Simulation summary

Formula; Space group; Case; Theory; Remark; Result
(100)-oriented Cu1 F3 Tl1 surface; I4/mcm, tetragonal; 5.9 Å film; r2SCAN+rVV10+SOC; doubtful; density of states N(E) averaged over approximately EF ± 0.2 eV 0.237 states/eV per atom
PdAu3Cu2In3; P-62m; neutral Cu interstitial, 27-atom cell, from the pure elements; DFT-HSE06; doubtful: it includes the strain energy of another functional's geometry; formation energy E_f 0.73 eV
BaTiV2O8; P-3m1; (10-10) surface, 9.5 Å film; DFT-PBEsol; -; electron affinity (EA) 4.95 eV
ordered HfS₀.₇₅Se₁.₂₅; P3m1, trigonal; Sb atom occupying a Se lattice site (site 4 of 5), 1 in 20; M05-2X; doubtful: a missing or small moment may come from starting with too little spin, or none; "theoretical maximum bandgap in the neighbourhood of the Fermi energy 0.273 eV; theoretical HOMO-LUMO gap 0.000 eV; total spin moment ms of the cell 0.000 μB; largest local magnetic moment (spin contribution) 0.000 μB"
Fe3PdNi6; P21/m; (001) surface, 8.2 Å film; DFT-PBEsol; -; total magnetic moment per atom 1.27 Bohr magnetons per atom
CaAlTaO5; C2/c; Cd substituting for Al, 1 in 4; DFT-r2SCAN; -; "total spin moment ms of the cell 1 μB; largest local magnetic moment (spin contribution) 0.254 μB"
F6 Rb3 Rh1; P1̄, triclinic; neutral native Rb interstitial, 30-atom cell, from the pure elements; DFT-HSE06; doubtful: it includes the strain energy of another functional's geometry; formation energy E_f -0.11 eV
Hf3 Mn1 Sn2 Zr3; P31m, trigonal; -; HISS; -; density of states N(E) averaged over approximately EF ± 0.4 eV 0.688 states/eV per atom
MnFe2Ni; I4/mmm; -; DFT-r2SCAN; doubtful: it relaxed to a cell whose proportions differ from the given one's by over 8%; "density of states N(E) averaged over approximately EF ± 0.4 eV 0.752 states/eV per atom; spin polarisation in the vicinity of the Fermi level -50.92 %; largest local magnetic moment (spin contribution) 3.539 μB"
F8 Li1 Na1 Y2; Cmcm, orthorhombic; neutral native Li interstitial, 24-atom cell; AM05; -; "total spin moment ms of the cell 1 μB; largest local magnetic moment (spin contribution) 0.064 μB"
(112̄0)-oriented Al2 Ge2 Nd1 surface; P3̄m1, trigonal; 6.3 Å film; DFT-PBEsol; -; "density of states N(E) averaged over approximately EF ± 0.2 eV 1.084 states/eV per atom; spin polarisation in the vicinity of the Fermi level 72.33 %; largest local magnetic moment (spin contribution) 3.378 μB"
S1 Te1 Ti1; P2/m, monoclinic; I atom occupying a Te lattice site, 1 in 8; revTPSS; -; density of states N(E) averaged over approximately EF ± 0.4 eV 0.453 states/eV per atom